compound; case; method; remark; vertical optical transition energy for electron ionization at q = 0 [eV]
monoclinic hafnium(IV) oxide; P on the Hf site (P(Hf)), net spin 0 μB at charge +1 and 1 μB at charge 0, in a metastable form at charge 0; hybrid DFT (HSE06); "one charge is never the lowest (negative U); such energies were too low in their lab check"; 1.84